Simulation summary

Q: What does r²SCAN give for CaCoN (P42/mmc)?
A: The mean atomic volume is 15 A^3/atom.